Formula & Symmetry & Method & Remark & ΔH_mix relative to Pd2B (Pnnm) and Ni2B (Pnnm) [meV per atom] \\
\hline
Ni3PdB2 & Pm & BEEF-vdW & doubtful: the cell and its end members may not have kept one structure & 53.93 \\